When a Si dangling bond (backed by three O) with added OH near the interface of SiO2 on Si0.5Ge0.5(001) strained to Si (3.2 Å into the amorphous SiO2 from interface 2) is calculated with HSE06 (remark: one site in one model; the site was built around H, so may be tight; a lower structure may be missing; not checked against measurements), the ΔE_rxn for passivation against O2 and H2 molecules at a mid-gap EF of Si0.5Ge0.5 (negative exothermic) is -5.48 eV and the passivation energy ΔE_pass with H2O as precursor and 1/2 H2 as by-product (negative = exothermic), EF at midgap of Si0.5Ge0.5 is -2.86 eV.

We ran HSE06 on a C dangling bond (backed by three Si) with added OH near the interface of Al2O3 on 4H-SiC(0001) (1.1 Å deep in 4H-SiC, interface 2, C-face (000-1) 4H-SiC/Al2O3) (remark: one site in one model; the site was built around H, so may be tight; a lower structure may be missing; the passivant also bonds to other atoms; its depth differs with its charge; not checked against measurements) and found that its passivation reaction energy (negative if exothermic) exchanging atoms with O2 molecules and H2 molecules (Fermi level at mid-gap of 4H-SiC) is -2.05 eV and its reaction energy of passivation by H2O with 1/2 H2 released (negative if exothermic), EF at mid-gap of 4H-SiC is 0.56 eV.

When a regular Si-Si bond with added OH near the interface of SiO2 on Si(001) (model 2) (depth in Si = 1.9 Å, relative to interface 1) is calculated with r²SCAN (remark: one site in one model; a lower structure may be missing; not checked against measurements), the E_pass with O2 and H2 molecules, EF at midgap of Si, negative means exothermic is -3.40 eV and the E(products) − E(reactants) for passivation by H2O yielding 1/2 H2, with εF at silicon midgap is -0.91 eV.